DD-r2SCANH with spin-orbit coupling predicts that NaBeAs (space group P6$_3$/mmc, #194) has an offset of the lowest direct gap above the band gap computed with DD-r²SCANH of 0.36 eV. DD-r2SCANH with spin-orbit coupling predicts that NaLaSe2 (space group I41/amd) has an offset of the lowest direct gap above the band gap computed with DD-r²SCANH of 0.00 eV. DD-r2SCANH with spin-orbit coupling gives MgWN$_2$ (space group R3m, #160) an offset of the lowest direct gap above the band gap computed with DD-r²SCANH of 0.70 eV. DD-r2SCANH with spin-orbit coupling predicts that ZnAl$_2$SiN$_4$ (space group Pmn2$_1$, #31) has an offset of the lowest direct gap above the band gap computed with DD-r²SCANH of 0.14 eV. DD-r2SCANH with spin-orbit coupling gives Cu2SiO3 (space group Cmc21) an offset of the lowest direct gap above the band gap computed with DD-r²SCANH of 0.03 eV. DD-r2SCANH with spin-orbit coupling gives CdS (space group P63/mmc) an offset of the lowest direct gap above the band gap computed with DD-r²SCANH of 0.00 eV. DD-r2SCANH with spin-orbit coupling gives ordered GeTe$_{0.4}$S$_{1.6}$ (space group I-4, #82) an offset of the lowest direct gap above the band gap computed with DD-r²SCANH of 0.04 eV. DD-r2SCANH with spin-orbit coupling gives CuIn$_2$VSe$_4$ (space group C2, #5) an offset of the lowest direct gap above the band gap computed with DD-r²SCANH of 0.26 eV. DD-r2SCANH gives Li2MgAl2S5 (space group P21) an offset of the lowest direct gap above the band gap computed with DD-r²SCANH of 0.00 eV. DD-r2SCANH with spin-orbit coupling predicts that baddeleyite-type TaON has an offset of the lowest direct gap above the band gap computed with DD-r²SCANH of 0.22 eV. DD-r2SCANH with spin-orbit coupling predicts that Be$_2$PoTe (space group P-4m2, #115) has an offset of the lowest direct gap above the band gap computed with DD-r²SCANH of 0.32 eV. DD-r2SCANH gives B1 MgS an offset of the lowest direct gap above the band gap computed with DD-r²SCANH of 1.28 eV. DD-r2SCANH with spin-orbit coupling predicts that Cd3Zn7Al4Se15 (space group P1) has an offset of the lowest direct gap above the band gap computed with DD-r²SCANH of 0.16 eV. DD-r2SCANH with spin-orbit coupling predicts that Zn2GaSbN4 (space group P-3m1) has an offset of the lowest direct gap above the band gap computed with DD-r²SCANH of 0.07 eV. DD-r2SCANH with spin-orbit coupling gives GaAlO$_3$ (space group R3c, #161) an offset of the lowest direct gap above the band gap computed with DD-r²SCANH of 0.08 eV. DD-r2SCANH with spin-orbit coupling predicts that Cu$_2$GaAlO$_4$ (space group R-3m, #166) has an offset of the lowest direct gap above the band gap computed with DD-r²SCANH of 1.01 eV.